Computed values

## LiAuH2 [R-3m, #166], -3% strain applied along the [11-20] axis
r2SCAN results
strain energy E_s: 1.513 meV per atom
uniaxial stress (tension positive): -1.574 GPa

## CdHg3STe3 [Amm2], +0.8% biaxial strain in the (001) plane
r2SCAN+D4 results
strain energy E_s: 0.464 meV per atom
average of the two in-plane principal stresses (tension taken as positive): 0.273 GPa

## MgCdZn4Se2Te4 [C222, #21], +3.6% shear, axes [100] and [010]
SevenNet-0+D3(BJ) (machine-learned potential) results
strain energy E_s: 1.912 meV per atom
shear stress: 0.593 GPa

## NaLuO2 [P63/mmc, #194], -2% strain applied along the [1-100] axis
PBEsol results
strain energy E_s: 3.753 meV per atom
uniaxial stress (tension positive): -4.575 GPa

## rock-salt CaO, +3.6% shear, axes [110] and [001]
PBEsol results
strain energy E_s: 4.239 meV per atom
shear stress: 2.787 GPa

## BeO [P42/mnm, #136], +4.5% strain applied along the [100] axis
PBEsol results
strain energy E_s: 11.94 meV per atom
uniaxial stress (tension positive): 12.14 GPa

## zinc-blende ZnSe [F-43m, #216], +3% strain applied along the [111] axis
GAM results
strain energy E_s: 5.246 meV per atom
uniaxial stress (tension positive): 2.349 GPa

## K2AgSbO4 [I-4, #82], +1% isotropic strain within the (001) plane
r2SCAN results
strain energy E_s: 0.867 meV per atom
average of the two in-plane principal stresses (tension taken as positive): 0.773 GPa

## rhombohedral BaTiO3, +1.5% strain applied along the [11-20] axis
rigid-ion Morse (force field) results
remark: doubtful
strain energy E_s: 1.995 meV per atom
uniaxial stress (tension positive): 3.306 GPa

## 2H β-GaSe, +1.5% strain along [1-100], no Poisson relaxation
rVV10 results
strain energy E_s: 1.514 meV per atom
uniaxial stress (tension positive): 1.240 GPa

## CaF2-type NiSi2, +3.6% isotropic strain within the (111) plane
GFN1-xTB (tight binding) results
strain energy E_s: 13.52 meV per atom
average of the two in-plane principal stresses (tension taken as positive): 3.722 GPa

## AlB4N5 [I-4m2, #119], -2.25% biaxial strain parallel to (001), zero out-of-plane strain
GFN1-xTB (tight binding) results
strain energy E_s: 16.92 meV per atom
average of the two in-plane principal stresses (tension taken as positive): -18.32 GPa

## TaMnIrAl [F-43m], +1.5% uniaxial strain along [111], other dimensions held
PBEsol results
strain energy E_s: 3.946 meV per atom
uniaxial stress (tension positive): 6.107 GPa

## BN [Fmm2, #42], +2.25% shear, axes [001] and [100]
rVV10 results
strain energy E_s: 4.870 meV per atom
shear stress: 7.579 GPa

## Na2LiTaS4 [P-42m], -1% uniaxial strain along [100]
r2SCAN results
strain energy E_s: 0.290 meV per atom
uniaxial stress (tension positive): -0.260 GPa

## gamma-CsPbI3, -2.4% strain along [100], no Poisson relaxation
r2SCAN results
strain energy E_s: 1.461 meV per atom
uniaxial stress (tension positive): -0.441 GPa